{"compound": "α-WO₃", "space_group": "P4/ncc, tetragonal", "system": "+1.5% uniaxial strain along [001], other dimensions held", "method": "HSE06 hybrid DFT", "onset of strong absorption (10 per μm) [eV]": 3.011, "refractive index at 589 nm": 2.656, "refractive index at 193 nm": 1.744, "extinction coefficient at 193 nm": 1.956, "expt.": "unstrained WO3 (P21/c): refractive index = 2.5 (single crystal, 298 K, mean of principal indices, modified Chaulnes method)"}
{"compound": "AgCu₃Zn₄", "space_group": "P4/mmm, tetragonal", "system": "-1.5% uniaxial strain along [001]", "method": "r2SCAN+D3(BJ)", "calculated band gap [eV]": 0.00}
{"compound": "Cs2CuIrI6", "space_group": "Fm-3m", "method": "r2SCAN meta-GGA", "density [g/cm³]": 5.949, "mean distance to the nearest neighbour [Å]": 3.002, "lattice constant a [Å]": 11.27, "mean distance from the I site to its 2 nearest neighbours [Å]": 2.818}
{"compound": "U₂PN₂", "space_group": "P3̄m1, trigonal", "method": "HSE12", "remark": "doubtful", "volume [Å³/atom]": 16.6}
{"compound": "hexagonal MoSi₂", "system": "-0.8% biaxial strain in the (10-10) plane", "method": "BEEF-vdW", "remark": "doubtful: the gap is so narrow that the bands may be crossed or inverted", "calculated smallest direct gap [eV]": 0.492}
{"compound": "KAuS2", "space_group": "Cmcm", "method": "WC", "calculated band gap [eV]": 0.76}
{"compound": "LaAgIn4Ga2", "space_group": "P4/mmm", "method": "r2SCAN meta-GGA", "density [g/cm³]": 7.372, "mean distance to the nearest neighbour [Å]": 2.794, "lattice constant a [Å]": 4.786, "lattice constant c [Å]": 8.313, "mean distance from the Ag site to its 8 nearest neighbours [Å]": 2.838}
{"compound": "WSe₂", "space_group": "P2₁/m, monoclinic", "method": "r2SCAN+D3(BJ)", "density [g/cm³]": 8.768, "mean distance to the nearest neighbour [Å]": 2.539, "lattice constant a [Å]": 5.917, "lattice constant b [Å]": 3.299, "lattice constant c [Å]": 6.636, "β of the conventional cell [°]": 91.88, "expt.": "WSe2 (hexagonal, P63/mmc): density = 9.2 g/cm³ (298 K)"}
{"compound": "Sr₂Ag₂SeTeF₂", "space_group": "Cmm2, orthorhombic", "method": "HSE06 hybrid DFT", "volume [Å³/atom]": 21.7}
{"compound": "GeTiO₄", "space_group": "C2, monoclinic", "method": "MACE-MPA-0 (machine-learned potential)", "volume [Å³/atom]": 20.7}
{"compound": "KReBr₆", "space_group": "R3̄, rhombohedral", "method": "revTPSS", "net moment [μB/atom]": 0.25}
{"compound": "Ga₅Al₃AsSb₇", "space_group": "Pmm2, orthorhombic", "method": "vdW-DF2", "remark": "doubtful: it includes the strain energy of another functional's geometry", "energy of formation [eV/atom]": -0.20}
{"compound": "Si₄AsN₃O₂", "space_group": "P1, triclinic", "system": "P1 order with 42% unlike pairs", "method": "r2SCAN meta-GGA", "volume [Å³/atom]": 13.2}
{"compound": "UCu₂P₂", "space_group": "P3̄m1, trigonal", "system": "+1.5% biaxial strain in the (10-10) plane", "method": "DFT (PBEsol)", "spin polarisation near the Fermi level [%]": 99.21, "mean in-plane stress, positive in tension [GPa]": 3.542}
{"compound": "ZrCo₂P₂", "space_group": "P3̄m1, trigonal", "method": "DFT (PBEsol)", "calculated band gap [eV]": 0.00}
{"compound": "YCuO₃", "space_group": "R3̄c, rhombohedral", "method": "PBEsol+DMFT", "largest lasting moment of a d shell in the paramagnet [μB]": 0.122, "largest instantaneous moment of a d shell [μB]": 0.949, "mass enhancement of the quasiparticles": 1.338}